Calculations on a nanosheet of Hf2Zr2Se4Te3S (+2% uniaxial strain along the shortest lattice vector) with rSCAN yield an E_strained − E_unstrained of 3.143 meV atom⁻¹ and an in-plane uniaxial stress (+ tensile, − compressive) of 1.179 N/m.
With PET-MAD-S 1.6 (machine-learned potential), we obtain for hcp Hf an elastic tensor component C44 of 42.25 GPa, a Poisson's ratio (Hill) of 0.248, a longitudinal wave velocity of the polycrystalline aggregate of 3.331 km/s, a polycrystalline transverse sound velocity of 1.928 km/s and an elastic Debye temperature θ_D of 225.6 K. In the lab, it shows a C44 of 55.7 GPa (hexagonal, single crystal, 293 K), a Poisson's ratio of 0.26 (hcp), a longitudinal speed of sound of 3840 m/s (polycrystal), a transverse speed of sound of 2000 m/s (hcp) and a Debye temperature of 254 K.
Calculations on a nanosheet of PtSe2 with MACE-MPA-0 (machine-learned potential) yield a minimum optical phonon frequency ω_min at the Γ point (imaginary modes negative) of 167.2 cm-1.
Calculations on FeAsS in P21/c (-1% biaxial strain in the (100) plane) with DFT (PBEsol) (remark: doubtful: the k-points may have missed a band edge, or a crossing of bands) yield a calculated energy band gap of 0.79 eV. Experimentally, unstrained FeAsS (P21/c) has a band gap of 0.78 eV.
With r²SCAN+D3(BJ), we obtain for MoSnSi in P3212 (remark: without LO-TO splitting) a highest-frequency Γ mode without LO–TO splitting of 342 cm-1.
With DFT (r2SCAN), we obtain for SnGe in I-4m2 a V/N of 23.1 Å^3/atom.
Calculations on InScO3 in #194 with DFT-LDA (remark: doubtful) yield a hole effective mass m_h* harmonically averaged over directions of 0.678 m₀.
With DFT (PBEsol), we obtain for a nanosheet of ZrSe2 a valence band maximum below the vacuum level of 5.53 eV.
Calculations on Mg6SeTe5 in #156 with DFT-LDA (remark: doubtful: it includes the strain energy of another functional's geometry) yield a heat of formation of -0.89 eV atom⁻¹.
Calculations on Ti2AlN3 in #164 with PET-OMat-S (machine-learned potential) yield a modulus of rigidity (Hill average) of 176.3 GPa, a Young's modulus E in the Hill approximation of 431.3 GPa, an elastic tensor component C11 of 490.4 GPa, an elastic tensor component C12 of 154.4 GPa, an elastic tensor component C13 of 130.1 GPa and an elastic tensor component C33 of 530.3 GPa.
With DFT (r2SCAN), we obtain for HfMoN2 in #164 (ε_biax = -0.8% in the (10-10) plane) (remark: doubtful: the k-mesh, or the interpolation on it, may be too coarse) a density of states N(E) averaged over approximately E_F ± 0.2 eV of 0.277 states/eV per atom and a Fermi-surface average of v_F of 3.634 10⁵ m/s.
Calculations on WNbC2 in Pmm2 with DFT (PBEsol) yield a heat of formation of -0.21 eV atom⁻¹.